crystal, symmetry, method, result
V3Nb2Ge, "R-3m, No. 166", r2SCAN meta-GGA, Ge 4p electron count per atom (filled states) 3.1; barycentre of the filled part of the Ge 4p band referenced to the Fermi energy -3.74 eV
Gd4B4O11F2, "C2/c, No. 15", r2SCAN meta-GGA, elastic tensor component C44 64.3 GPa; elastic tensor component C55 63.7 GPa; elastic tensor component C66 73.4 GPa; elastic tensor component C15 -17.7 GPa; elastic tensor component C25 -9.5 GPa; elastic tensor component C35 1.9 GPa
Ti3Ni, Pm-3n, r2SCAN meta-GGA, atomic volume 14.9 Å^3/atom
Cu9LaSi4, "I4/mcm, No. 140", r2SCAN meta-GGA, D(EF) 0.20 per eV per atom
TiNpBa2O6, "Fm-3m, No. 225", r²SCAN+U, average Bader volume of Ba 22.7 Å³; average Bader volume of Np 15.5 Å³; average Bader volume of Ti 6.8 Å³; average Bader volume of O 13.5 Å³
C2H7N4O5PZn, "P2_1/c, No. 14", r²SCAN+rVV10, NN N–H separation 1.01 angstrom; NN C–O separation 1.24 angstrom; NN C–N separation 1.32 angstrom; NN P–O separation 1.51 angstrom; NN Zn–O separation 1.91 angstrom
YSc2CuAl3Ge2, Amm2, r2SCAN meta-GGA, real permittivity ε′ at 633 nm 1.8; ε2 at 633 nm 25
Li3Cr2US6, C2/m, r2SCAN meta-GGA, saturation magnetization 0.49 T; degree of spin polarisation at the Fermi energy 100 %
C12H8CdN2O4S, "P-42_1m, No. 113", r²SCAN+rVV10, N 2p electron count per atom (filled states) 3.6; centre of gravity of the occupied N 2p states with respect to the top of the valence band -4.55 eV; H 1s electron count per atom (filled states) 0.7; centre of gravity of the occupied H 1s states with respect to the top of the valence band -6.30 eV; Cd 4d electron count per atom (filled states) 10; centre of gravity of the occupied Cd 4d states with respect to the top of the valence band -6.07 eV
VPt6Sn, P4/mmm, r2SCAN meta-GGA, magnitude of the V spin magnetic moment with spin-orbit coupling 1.49 Bohr magnetons
Zr4Cu3P8, P-4m2, r2SCAN meta-GGA, NN Cu–P separation 2.30 angstrom; smallest phosphorus–phosphorus separation d_min 2.53 angstrom; NN Zr–P separation 2.70 angstrom
Pd3Au2Sn2, R-3m, r2SCAN meta-GGA, D(EF) with spin-orbit interaction 0.39 per eV per atom
InZnZr6, "Pm-3, No. 200", r2SCAN meta-GGA, average Bader volume of Zr 20.0 Å³; average Bader volume of Zn 24.2 Å³; average Bader volume of In 28.5 Å³
MnCaSiO4, "Cmcm, No. 63", r²SCAN+U shifted to the HSE06 gap, "absorption threshold for vertical transitions at α = 1 μm⁻¹ 5.15 eV; calculated onset–gap separation (E_onset − E_gap) 0.74 eV; absorption threshold for vertical transitions at α = 10 μm⁻¹ 6.05 eV; α at 589 nm (direct transitions only) 0.00 per μm; ideal solar cell efficiency η (thickness L = 0.5 μm, direct absorption) 0.0 %"
Al18W2Mg3, "Fd-3m, No. 227", r2SCAN meta-GGA, D(EF) with spin-orbit interaction 0.24 per eV per atom; E_coh (SOC) 3.80 eV per atom
Ba3Ti2VO9, C2/m, HSE06 hybrid DFT, calculated bandgap energy 2.34 eV